First-principles data

gaseous Ge(NMe2), name: (dimethylamido)germanium by ωB97M-V//ωB97X-D3(BJ) => Ge 4p component of the MO emptied upon vertical ionization 96 %, rms radius of the orbital vacated by ionization without geometry relaxation 1.8 Å
diamond cubic silicon (Fd-3m), Sn-vacancy pair (Sn_Si–v_Si), q = 0, S = 1, approximate D3d symmetry by DD-PBE0 on HSE06 geometries (remark: such values missed their lab check; the ground state is unsure; not corrected for spin contamination) => spin-spin dipolar zero-field splitting parameter D 188 MHz, magnitude of the transverse zero-field splitting from dipolar spin-spin coupling alone 0.00 MHz
Cl atom elimination from Ta(SiCl3)Cl4 upon gas-phase electron capture to leave the Ta(SiCl3)Cl3⁻ anion by r2SCAN-D4//ωB97X-D3(BJ) (remark: not checked against measurements) => thermodynamic energy threshold E_thr at 0 K 1.22 eV
free-standing fluorite (Fm-3m) CeO2(100) slab with 6 cation layers, H2O adsorbed on both faces, 3 per 29 Å² on each by r2SCAN+rVV10 (remark: not checked against measurements; some molecules are loosely bound and turn easily; sensitive to the arrangement of H) => ECoN in cation layer 1 (numbered from the side with the higher vacuum level) 8.0, ECoN in cation layer 2 (numbered from the side with the higher vacuum level) 7.9, ECoN in cation layer 3 (numbered from the side with the higher vacuum level) 8.0, ECoN in cation layer 4 (numbered from the side with the higher vacuum level) 8.0, ECoN in cation layer 5 (numbered from the side with the higher vacuum level) 7.9, ECoN in cation layer 6 (numbered from the side with the higher vacuum level) 8.0
polar orthorhombic (Pca21) Hf0.25Zr0.75O2, 0 GPa, Zr24Hf8O64 quasirandom supercell, single configuration, single domain, 1-axis on the long axis, 3-axis on the polarization vector as defined from cubic fluorite by HSE06 (remark: not checked against measurements) => e33 piezoelectric coefficient -1.38 C m⁻², e31 piezoelectric coefficient -1.96 C m⁻², e32 piezoelectric coefficient -1.69 C m⁻², e15 piezoelectric coefficient -0.32 C m⁻², e24 piezoelectric coefficient 0.62 C m⁻²
amorphous SiO2 with 4.1 OH per nm², reaction SiMe2(nBu)(NMe2) → SiC8H21N(H)* (in which the surface's O-H bond parts, with what it took from the surface in brackets; SiMe2(nBu)(NMe2) = butyl(dimethylamino)dimethylsilane), 1.45 nm² cell by r2SCAN+rVV10 (remark: one patch of a glass that a learned potential made; the slab has a lower form) => bond distance of the new N-H bond in the final state 1.09 Å
H2O elimination from gaseous ScCl3(OH2)⁺ yielding ScCl3⁺ by ωB97M-V//ωB97X-D3(BJ) (remark: not checked against measurements) => energy change on dissociation at 0 K 1.96 eV
scandium trialuminide (Al3Sc), [11-2]-oriented open step edge on the (111) face, L12 structure, unreconstructed, one layer high, from the vicinal (132) surface with terraces 5.8 Å wide, second lowest-energy edge termination in PBEsol at midway chemical potentials, whose least coordinated atom is Al with 6 neighbours, with 0.33 fewer Sc atoms per period than the crystal and its terraces would have by r2SCAN+rVV10 on rescaled PBEsol geometries (remark: this method missed its lab check) => step energy per repeat unit at the midpoint of the pure-element chemical potential limits 1645 meV, step formation energy β per unit length (chemical potentials halfway between the elemental limits) 164.6 meV/Å, formation energy per step period at the chemical potential of elemental aluminum 1319 meV, formation energy per step period at the chemical potential of elemental scandium 1970 meV
a free-standing (-201) film of 6 cation layers cut from β (C2/m) Ga2O3, indexed on a 12.2 × 3.0 × 5.8 Å cell, 2×1 cell, with 1 × (3 O replaced by 2 N) on each face per 45 Å² cell by LDA on r2SCAN+rVV10 geometries (remark: not checked against measurements) => surface energy per unit area (mean of both faces, relative to the crystal and free NH3 and H2O at 0 K) 2.4 J/m², energy relative to the bulk β (C2/m) phase and free NH3 and H2O at 0 K 565.5 meV per cation, E_sub per 2 N replacing 3 O (bare film reference, NH3 source, H2O by-product, negative if favorable) 3.777 eV, absolute difference in E_vac between the top and bottom surfaces 0.00 eV
single Rh adatom on Rh(111) with 25% of the surface-layer atoms replaced by Cu by transition-state theory on r2SCAN+rVV10 with PBEsol's prefactor (remark: not checked against measurements; the slab's magnetism may be an artefact; the added element's arrangement is assumed) => Γ_hop per path in the easiest direction at 25 °C 2e+09 s⁻¹, Γ_hop per path in the easiest direction at 100 °C 8e+09 s⁻¹, Γ_hop per path in the easiest direction at 250 °C 3.9e+10 s⁻¹, Γ_hop per path in the easiest direction at 400 °C 9.5e+10 s⁻¹
a-Si3N4 with an areal density of 4.3 per nm² for NH2 and 4.3 per nm² for NH, (2,4-dimethylpentadienyl)(ethylcyclopentadienyl)ruthenium adsorbed on a full inhibitor layer of acetic acid (bound by AcOH + NH2* → C2H3O2* + NH3; 4.3 per nm²), slab cell with a surface area of 1.16 nm² by transition-state theory on optB88-vdW//r2SCAN+rVV10 (remark: not checked against measurements; one patch of a glass that a learned potential made; the slab has a lower form; with estimated vibrations) => Arrhenius activation energy of molecular desorption at 250 °C 1.09 eV, log10(k_des/s⁻¹) for molecular desorption at 150 °C 5.9, log10(k_des/s⁻¹) for molecular desorption at 250 °C 8.4, log10(k_des/s⁻¹) for molecular desorption at 350 °C 10.1
tetragonal (P42/nmc) HfO2 with Gd on 3.12% of the cation sites, Sc on 3.12% of the cation sites and compensating vacancies on 1.56% of the O sites, stress-free, one quasi-random Hf30GdScO63 cell by r2SCAN+rVV10 (remark: this method missed its lab check; the tetragonal cell is distorted, and is tetragonal only on average) => energy relative to the polar orthorhombic Pca2_1 phase 37.3 meV per formula unit
[Ru(H2O)6]³⁺ + C2H3N ⇌ [Ru(C2H3N)(H2O)5]³⁺ + H2O in water, ligand, in any protonation state: acetonitrile by PBE0-D3(BJ)/SMD//B3LYP-D4 with 12 explicit outer waters (remark: the same calculation in ωB97M-V/SMD missed its lab check; the method's mean absolute error on like measurements is 2.2 log units) => log K for binding at 25 °C 8.0
Cu substituting for Al at the asymmetric 31° grain boundary (-5 -3 4)/(-3 2 1) in θ-CuAl2, lowest-energy configuration found, 3.63 antisites/nm² by RPBE (remark: not checked against measurements) => average segregation energy per antisite atom relative to a substitutional site in bulk CuAl2 (negative if bound) -0.56 eV
rhombohedral barium titanate, In dopant on a Ba site (In_Ba), using elemental reference phases for the atomic chemical potentials by r2SCAN with HSE06 band edges (remark: not checked against measurements) => midgap formation energy 4.88 eV, stable charge state q at midgap EF 1 e
Ti(NH3)I* → Ti(NH2)I* + H* on N/Ti-terminated TiN(100) by rev-vdW-DF2 => r(N···H) of the scissile bond in the transition structure 1.34 Å, magnitude of the imaginary frequency at the transition state in the rigid-slab approximation 1364 cm⁻¹, q_Bader(ads) at the TS 0.27 e, zero-point energy correction to the forward activation energy -0.13 eV
gas-phase dissociation BMe2(iPr)⁺ → BMe(iPr)⁺ + CH3 by ωB97M-V//ωB97X-D3(BJ) (remark: not checked against measurements) => energy change on dissociation at 0 K 1.30 eV
interstitial H in amorphous In-Ga-Zn oxide (In:Ga:Zn = 3:1:1), 168-atom sample no. 7, Fermi level at the conduction band minimum, against ½H2 by HISS (remark: a learned potential made the glass; the activation energy is too high, to judge by measurements) => E_f + Em (lowest formation energy, long-range migration barrier), q = +1 0.15 eV
SiCl2N(C(CH3)(NCH3))(CH3)(a) fragmentation to SiClN(C(CH3)(NCH3))(CH3)(a) + Cl(a) on (011)-oriented IrSi with a terminating layer of Si (axes chosen so that b < a < c) by harmonic transition-state theory on optB88-vdW//rev-vdW-DF2 (remark: the same calculation in rev-vdW-DF2 missed its lab check on barriers) => log₁₀ of the forward rate constant kf (s⁻¹) at 200 °C 11.5, log₁₀ of the forward rate constant kf (s⁻¹) at 300 °C 11.6, log₁₀ of the forward rate constant kf (s⁻¹) at 400 °C 11.7, log10 of the site-normalized backward rate constant in s⁻¹ at unit coverages, 300 °C 5.6
the reaction Al(CH3CH(CH2)CH3)3* → Al(CH3CH(CH2)CH3)2* + CH3CH(CH2)CH3* on Al-terminated Al3Ta(110) by harmonic transition-state theory on optB88-vdW//rev-vdW-DF2 (remark: the same calculation in rev-vdW-DF2 missed its lab check on barriers) => log₁₀ of the forward rate constant kf (s⁻¹) at 200 °C 12.2, log₁₀ of the forward rate constant kf (s⁻¹) at 300 °C 12.2, log₁₀ of the forward rate constant kf (s⁻¹) at 400 °C 12.3, log10 of the site-normalized backward rate constant in s⁻¹ at unit coverages, 300 °C 8.4, log10 of the probability of reaction per surface impingement from the gas at 300 °C 0.0
transition state in the aqueous cleavage of the Si-O bond of Si(CH3)3-OSi(OH)3 (a cluster model of a silylated oxide or low-k film) by HF with H3PO4, 3 further explicit waters, etchant at 1 mol/L, its parts already together, direct path with no adduct; at this point: Si-F forms, Si-O breaks and 2 H transfers by ωB97M-V/SMD//B3LYP-D4 => Wiberg bond order (WBO) of the silicon–oxygen bond to the leaving group 0.32, IAO net charge q(Si) of the central atom 1.54 e, intrinsic atomic orbital (IAO) charge of the departing oxygen -0.97 e, Wiberg bond index (WBI) for the incipient Si–F bond 0.38
isolated neutral Mn–Ge atom pair, unrestricted formalism, lowest electronic state obtained by scalar-relativistic r2SCAN => spin-squared expectation value ⟨S²⟩ at 2 Å 4.99, spin-squared expectation value ⟨S²⟩ at 2.2 Å 5.34
an isolated pair of neutral Ti and Xe atoms, lowest electronic state found, relative to the separate atoms by scalar-relativistic Hartree-Fock (remark: not checked against measurements) => interaction energy ΔE_int at 0.25 Å 11899.3 eV, interaction energy ΔE_int at 0.3 Å 7658.1 eV, interaction energy ΔE_int at 0.35 Å 5181.8 eV, interaction energy ΔE_int at 0.4 Å 3655.0 eV, interaction energy ΔE_int at 0.45 Å 2668.5 eV, interaction energy ΔE_int at 0.5 Å 1974.3 eV
a-InGaZnO (In:Ga:Zn = 4:1:1), O atom (bonded to 3 In; 2.92 Å from the defect) at interstitial H (charge -1; as H on metal; nearest metals Zn at 1.7 Å, In at 2.1 Å, Ga at 2.2 Å, In at 3.2 Å and In at 3.7 Å) by HSE06 on r2SCAN geometries (remark: such values missed their lab check; a learned potential made the glass; usually not the lowest form at this charge; includes a lasting rearrangement of the glass) => ¹⁷O QCC (C_Q) 3.52 MHz
polar orthorhombic (Pca21) Hf0.5Zr0.5O2 with Al on 6.25% of the cation sites and Ta on 6.25% of the cation sites, fully relaxed at zero stress, one Hf14Zr14Al2Ta2O64 special quasirandom structure, uniform switching path that exchanges the polar and spacer layers by PBEsol (remark: not checked against measurements; another path to the same state is lower) => energy barrier to polarisation reversal, ΔEb 58.6 meV per formula unit
freestanding HfO2 membrane with (001) faces and 6 cation layers, derived from the polar oIII polymorph (Pca2_1), c as the polar axis, each termination takes up 1 HCl per cell of area 26 Å², terminations named for their as-cleaved polarity by r2SCAN+rVV10 (remark: not checked against measurements; the film left that phase as it relaxed, and what it became depends on the search) => average bond length in cation layer 1 from the positive polar surface 2.148 Å, average bond length in cation layer 2 from the positive polar surface 2.120 Å, average bond length in cation layer 3 from the positive polar surface 2.123 Å, average bond length in cation layer 4 from the positive polar surface 2.123 Å, average bond length in cation layer 5 from the positive polar surface 2.123 Å, average bond length in cation layer 6 from the positive polar surface 2.104 Å
(111)-oriented bixbyite-phase In2O3 with HF adsorbed on its previously bare surface at an areal density of 5.1 nm⁻², removal of one surface atom as H2O(g), A = 1.78 nm² per surface cell by RPBE//r2SCAN+rVV10 (remark: not checked against measurements; a rebuilt layer, which a real surface needn't reach; an upper bound) => E_rem, lowest value among the sites found, any ligands sourced from the surface 0.38 eV
IGZO (InGaZnO4) (P2/m), Li-vacancy pair (Li_Zn–v_In), cation-ordered structure, In site coordinated by 6 O, average distance 2.19 Å, total magnetic moment 1 μB for q = -1 and 2 μB for q = -2, metastable configuration for q = -1 by HISS (remark: may be a broken-symmetry spin state; one charge is never the lowest (negative U); such values missed their lab check) => Eem for electron capture at q = -1 (vertical, if radiative) 1.11 eV, vertical defect-to-conduction-band transition energy, initial charge -2 3.81 eV, vertical transition energy for radiative hole capture, initial charge state -2 0.24 eV, vertical optical transition energy for hole ionization at q = -1 2.93 eV
free-standing wurtzite (P6_3mc) ZnO(10-10) slab with 6 cation layers, nothing adsorbed on either face by r2SCAN+rVV10 (remark: not checked against measurements) => surface energy per unit area (mean of both faces) 1.3 J/m², energy difference ΔE relative to the bulk P63mc wurtzite polymorph 225.9 meV per cation, absolute difference in E_vac between the top and bottom surfaces 0.01 eV
gaseous CuCp(NMe3), name: (cyclopentadienyl)(trimethylamine)copper by r2SCAN-D4//ωB97X-D3(BJ) (remark: not checked against measurements; the ion is at best metastable) => VDE (fragmented anion, loosely held together) 1.70 eV
Al-doped monoclinic ZrO2 (P21/c) with Al on 12.5% of cation sites and charge-compensating vacancies on 3.12% of O sites, unstressed, disorder represented by a single Zr28Al4O62 quasirandom cell by PBEsol (remark: not checked against measurements) => tr(ε∞)/3 5.07
short-circuited Mo(110)/Pca2_1-Hf0.5Zr0.5O2(001)/Mo(110) heterostructure, single-domain ordered alloy film of 8 cation planes, atomically sharp contacts to bcc molybdenum strained to match it, P with respect to cubic fluorite, 1/2 additional fluorine per outermost cation at the upper contact, polarized toward the lower contact by PBEsol on r2SCAN+rVV10 geometries (remark: not checked against measurements) => out-of-plane E-field in the film (negative if depolarizing) 0.7 MV/cm